Calculated properties

Calculations on CH4 adsorbed on Mo(111) with detailed balance with unit sticking on r2SCAN+rVV10//rev-vdW-DF2 (remark: the same calculation in rev-vdW-DF2 missed its lab check on binding energies) yield a lg(k$_{des}$/s⁻¹) at T = 200 °C of 10.4, a lg(k$_{des}$/s⁻¹) at T = 300 °C of 10.7 and a lg(k$_{des}$/s⁻¹) at T = 400 °C of 10.9.
With detailed balance with unit sticking on optB88-vdW//rev-vdW-DF2, we obtain for EtCpH adsorbed on Si-terminated NiSi2(111) (EtCpH: 1-ethylcyclopentadiene) (remark: the same calculation in rev-vdW-DF2 missed its lab check on binding energies) a lg(k$_{des}$/s⁻¹) at T = 200 °C of 3.5, a lg(k$_{des}$/s⁻¹) at T = 300 °C of 6.1 and a lg(k$_{des}$/s⁻¹) at T = 400 °C of 7.9.
Calculations on CH$_{3}$CH$_{2}$CH$_{3}$ adspecies on the Si termination of NbSi$_{2}$(10-12) with detailed balance with unit sticking on r2SCAN+rVV10//rev-vdW-DF2 (remark: the same calculation in rev-vdW-DF2 missed its lab check on binding energies) yield a lg(k$_{des}$/s⁻¹) at T = 200 °C of 12.2, a lg(k$_{des}$/s⁻¹) at T = 300 °C of 12.6 and a lg(k$_{des}$/s⁻¹) at T = 400 °C of 12.8.
With detailed balance with unit sticking on rev-vdW-DF2, we obtain for Pt(C5H7O2)2 adsorbed on the (111) facet of Pt (acac: acetylacetonate) (remark: this method missed its lab check on binding energies) a lg(k$_{des}$/s⁻¹) at T = 200 °C of -5.4, a lg(k$_{des}$/s⁻¹) at T = 300 °C of -0.9 and a lg(k$_{des}$/s⁻¹) at T = 400 °C of 2.2.
Calculations on adsorbed CH$_{3}$CCH on Al/Ir-terminated IrAl(110) with detailed balance with unit sticking on r2SCAN+rVV10//rev-vdW-DF2 (remark: the same calculation in rev-vdW-DF2 missed its lab check on binding energies) yield a lg(k$_{des}$/s⁻¹) at T = 200 °C of -13.8, a lg(k$_{des}$/s⁻¹) at T = 300 °C of -8.3 and a lg(k$_{des}$/s⁻¹) at T = 400 °C of -4.5.
Calculations on W(110) with adsorbed Si$_{2}$H$_{6}$ with detailed balance with unit sticking on RPBE//rev-vdW-DF2 (remark: the same calculation in rev-vdW-DF2 missed its lab check on binding energies; an adsorbate has partly split) yield a lg(k$_{des}$/s⁻¹) at T = 200 °C of -21.9, a lg(k$_{des}$/s⁻¹) at T = 300 °C of -15.0 and a lg(k$_{des}$/s⁻¹) at T = 400 °C of -10.1.
Calculations on the c-C5H6 adsorbate on the (111) facet of Rh with detailed balance with unit sticking on RPBE//rev-vdW-DF2 (remark: the same calculation in rev-vdW-DF2 missed its lab check on binding energies) yield a lg(k$_{des}$/s⁻¹) at T = 200 °C of 9.9, a lg(k$_{des}$/s⁻¹) at T = 300 °C of 11.3 and a lg(k$_{des}$/s⁻¹) at T = 400 °C of 12.2.
With detailed balance with unit sticking on optB88-vdW//rev-vdW-DF2, we obtain for H2O adsorbed on Si/Ti-terminated C54-TiSi2(131) (axes a < b < c) (remark: the same calculation in rev-vdW-DF2 missed its lab check on binding energies) a lg(k$_{des}$/s⁻¹) at T = 200 °C of 3.8, a lg(k$_{des}$/s⁻¹) at T = 300 °C of 5.7 and a lg(k$_{des}$/s⁻¹) at T = 400 °C of 7.0.
Calculations on CoF2 adsorbed on Si-terminated CoSi2(111) with detailed balance with unit sticking on RPBE//rev-vdW-DF2 (remark: the same calculation in rev-vdW-DF2 missed its lab check on binding energies; some starts fell apart, so it may be short-lived) yield a lg(k$_{des}$/s⁻¹) at T = 200 °C of -5.5, a lg(k$_{des}$/s⁻¹) at T = 300 °C of -1.7 and a lg(k$_{des}$/s⁻¹) at T = 400 °C of 1.0.
Calculations on atomic iodine adsorbed on Al-terminated Al$_{3}$Ti(110) with detailed balance with unit sticking on r2SCAN+rVV10//rev-vdW-DF2 (remark: the same calculation in rev-vdW-DF2 missed its lab check on binding energies) yield a lg(k$_{des}$/s⁻¹) at T = 200 °C of -15.0, a lg(k$_{des}$/s⁻¹) at T = 300 °C of -9.9 and a lg(k$_{des}$/s⁻¹) at T = 400 °C of -6.4.
With detailed balance with unit sticking on optB88-vdW//rev-vdW-DF2, we obtain for MoO$_{2}$Cl$_{2}$ adsorbed on the Si-terminated (112) surface of tetragonal MoSi$_{2}$ (remark: the same calculation in rev-vdW-DF2 missed its lab check on binding energies; some starts fell apart, so it may be short-lived) a lg(k$_{des}$/s⁻¹) at T = 200 °C of -13.2, a lg(k$_{des}$/s⁻¹) at T = 300 °C of -7.8 and a lg(k$_{des}$/s⁻¹) at T = 400 °C of -4.0.
With detailed balance with unit sticking on r2SCAN+rVV10//rev-vdW-DF2, we obtain for adsorbed CO$_{2}$ on the Al-terminated γ-TiAl(110) surface (remark: the same calculation in rev-vdW-DF2 missed its lab check on binding energies; the slab's lower magnetic state isn't used) a lg(k$_{des}$/s⁻¹) at T = 200 °C of 3.2, a lg(k$_{des}$/s⁻¹) at T = 300 °C of 5.5 and a lg(k$_{des}$/s⁻¹) at T = 400 °C of 7.1.